Computed values

r²SCAN + Landauer transport predicts that Ag at the Σ5 (210)[001] symmetric tilt grain boundary in bcc W (substituted for W, areal solute concentration 1.11 atoms/nm²) (remark: this method missed its lab check on pure metals' clean boundaries; may not be converged) has an impurity-induced excess boundary resistance (resistance × area) of 0.13 fΩ m², a RA of 1.54 fΩ m², an average electron reflection coefficient of 56.8 % and a G/A (Landauer) of 0.3683 ×10¹⁵ S/m². r²SCAN + Landauer transport predicts that the Ti-decorated Σ19 (331)[1-10] symmetric tilt GB in face-centred cubic Cu (substituted for Cu, areal solute concentration 3.59 atoms/nm²) (remark: this method missed its lab check on pure metals' clean boundaries; may not be converged) has an impurity-induced excess boundary resistance (resistance × area) of 0.279 fΩ m², a RA of 0.533 fΩ m², an average electron reflection coefficient of 38.2 % and a G/A (Landauer) of 0.7155 ×10¹⁵ S/m².